Simulation summary

At the r²SCAN level, LiLuSiCO6 (space group R3) (remark: doubtful: the cell and its end members may not have kept one structure) shows an enthalpy of mixing ΔH_mix from the R-3 end members LiLuC2O6 and LiLuSi2O6 of 108.0 meV per atom.